Calculated properties

hafnium silicate (I4_1/amd), vanadium-for-Hf substitution, net spin 2 μB at charge -1 and 3 μB at charge -2 by r2SCAN + one-dimensional multiphonon theory with HSE06 coupling (remark: from an extrapolated curve; the repulsion is overstated; such values missed their lab check badly, and real capture can be far faster) => σn (direct multiphonon, 300 K, q = -1) 1.8e-20 cm²